First-principles data

Calculations on tetragonal La₂AsN (P4/mmm) with DFT-r2SCAN yield an energy of mixing from LaN and LaAs in the Fm-3m structure of 393.0 meV/atom.
With DFT-r2SCAN, we obtain for a hexagonal MoNi₃(101̄0) slab (P6₃/mmc) (13.0 Å film) a calculated band gap of 0.00 eV.
Calculations on the Ti_Ta defect in rhombohedral Ta₂Nb₂CrC₅ (R3̄m) (1 in 8) with DFT-r2SCAN yield a lattice constant a of 3.145 Å, a lattice constant c of 37.67 Å, a mean distance from the doped site to its 6 nearest neighbours of 2.197 Å and a change in volume per atom of -0.430 %.
Calculations on monoclinic Sn₄Ge₃Si₅ (Pm) with DFT-r2SCAN yield a lattice constant b of 4.132 Å and a lattice constant c of 10.19 Å.
Calculations on rhombohedral Fe₂Co₃ (R3̄m) with DFT (LDA) yield a net magnetic moment of 2.00 μB/atom.
Calculations on orthorhombic Sc₂BiSbO₈ (Immm) with SCAN yield a calculated band gap of 0.94 eV.
With r2SCAN+D3(BJ), we obtain for an orthorhombic ordered Cd₀.₅Zn₀.₅S(010) slab (Pmc2₁) (6.9 Å film) a surface energy of 0.58 J/m2.
Calculations on the Sn_Ga defect (site 2 of 2) in tetragonal VGa₃ (I4/mmm) (1 in 27) with DFT-r2SCAN yield a density of states within about 0.4 eV of the Fermi level of 0.293 states/eV per atom.